DFT (r2SCAN) gives Na3MoO3N (Pmn21) an electronic dielectric constant of 2.73, an ε0 − ε∞ of 2.34, an optical refractive index of 1.65, a n_max − n_min of 0.112, an optical reflectivity at photon energies below Eg of 0.061 and an electronic contribution to the polarizability of 11.0 Å³ per formula unit.